We ran r2SCAN+D3(BJ)-ATM on In$_{\mathrm{Zn}}$ (site 1 of 3) in Cd$_5$Zn$_3$Se$_6$Te$_2$ (R3m) (sublattice concentration 1/9) (remark: doubtful: it includes the strain energy of another functional's geometry) and found that its substitution energy is 0.70 eV. When Li$_{\mathrm{Zn}}$ in Rb$_2$ZnGeSe$_4$ (I$\bar{4}$2m) (sublattice concentration 1/4) is calculated with DFT-PBEsol, the substitution energy is 0.25 eV. We ran rVV10 on P$_{\mathrm{S}}$ (site 1 of 4) in Hf$_2$ZrNbS$_8$ (P$\bar{3}$m1) (sublattice concentration 1/24) and found that its substitution energy is 2.63 eV. We ran DFT-r2SCAN on Pb$_{\mathrm{Rh}}$ in Cr3Si-type Nb$_3$Rh (sublattice concentration 1/8) and found that its substitution energy is 1.94 eV.